First-principles data

orthorhombic Li3CuO2 (Ibam) / r2SCAN shifted to the HSE06 gap / long-wavelength limit of the optical refractive index n∞ 1.97 / electronic dielectric constant 3.88 / refractive index at 589 nm 2.04 / long-wavelength birefringence 0.158 / Δn(589 nm) 0.198 / Abbe number 19
TiW (P21/m) / DFT (r2SCAN) / ħω_p (intraband, unscreened) 4.10 eV / minimum unscreened ħω_p over polarizations 3.55 eV / lowest volume plasmon energy Ep 15.16 eV / plasmonic quality factor −ε1/ε2 at 633 nm 0.10 / solar energy absorption of an opaque layer 37 % / visible light transmittance of a 10 nm film 25 %
CaAc2VO6 (P21/c) / r2SCAN+U / average on-site plus induced spin moment μs per V 1 μ_B
monoclinic Cu3PSe3S (Cm) / DFT (r2SCAN) / principal component of the electric field gradient at the phosphorus site 0.70 ×10²¹ V/m² / phosphorus electric field gradient (EFG) asymmetry parameter 0.40 / principal component of the electric field gradient at the sulfur site 17.6 ×10²¹ V/m² / sulfur electric field gradient (EFG) asymmetry parameter 0.06 / size of the S NMR quadrupolar coupling CQ 29.5 MHz / position of the highest-frequency peak in the sulfur NQR spectrum 14.8 MHz
monoclinic Pd2Ag2AuIn2 (C2/m) / DFT (r2SCAN) / worst-axis ρ0λ 13.5 ×10⁻¹⁶ Ω m²
Eu3Rh4Pb13 (Pm-3n) / DFT (r2SCAN) (remark: metallic, and in good metals electrons carry most of the heat) / bulk-to-shear modulus ratio 2.61 / longitudinal elastic wave velocity (vl) 2.93 km/s / sound velocity vT (shear mode) 1.48 km/s / average elastic wave velocity vm 1.66 km/s / Debye temp. 167 K / κ_min 0.37 W m-1 K-1
monoclinic Sc4CoIr (C2/c) / DFT (r2SCAN) / density of states at the Fermi level 0.63 per eV per atom
orthorhombic Nb2BC (Cmcm) / DFT (r2SCAN) / V/N 11.5 Å³/atom